First-principles data

When Pt1 Ta6 V2 (space group Immm, #71) is calculated with HSE06, the calculated bandgap is 0.00 eV.